- Pb2TiSnO6 (P4/mmm): PBEsol density 8.776 g/cm3, average nearest-neighbour interatomic distance 2.130 Å, a-axis lattice constant 4.011 Å, c-axis length 7.961 Å, mean distance between the lead site and the 12 closest atoms 2.830 Å
- Fe3Ni2 (C2/m), +2.4% biaxial strain in the (100) plane: CHGNet 0.3.0 (machine-learned potential) (remark: doubtful: this method may have relaxed the cell to another structure than the given one) energy difference ΔE with respect to the unstrained lattice 7.200 meV/atom, direction-averaged in-plane stress σip (positive for tension) 4.351 GPa
- ScTaO4 (Cmc2_1), at a pressure of 6 GPa: MACE-MPA-0+D3(BJ) (machine-learned potential) atomic volume 12.2 Å3/atom
- ordered Ta0.5Nb0.5N (P-6m2): LDA (VWN) calculated band gap 0.00 eV
- ordered Hf0.5Zr0.5N (P4/mmm), (100) in-plane biaxial strain of +3%, no out-of-plane cell relaxation: PBEsol density of states N(E) averaged over approximately EF ± 0.2 eV 0.319 states/eV per atom, mean carrier speed at the Fermi energy 9.822 10⁵ m/s, energy difference ΔE with respect to the unstrained lattice 39.40 meV/atom, direction-averaged in-plane stress σip (positive for tension) 17.20 GPa
- TaS2, isolated sheet, biaxially strained in plane by +0.8%: PBEsol lowest optical-branch frequency at the BZ center (negative for an imaginary mode) 222.2 cm^-1
- Mg6ZnO7 (R-3m), -1% uniaxial strain along [11-20]: PBEsol average electron effective mass 0.42 m0
- NbWS2Se2 (P-6m2), ε_[11-20] = -1.5%, uniaxial: GFN1-xTB (tight binding) density of states N(E) averaged over approximately EF ± 0.2 eV 0.770 states/eV per atom, energy difference ΔE with respect to the unstrained lattice -0.099 meV/atom, stress along the uniaxial loading direction (positive for tension) -0.476 GPa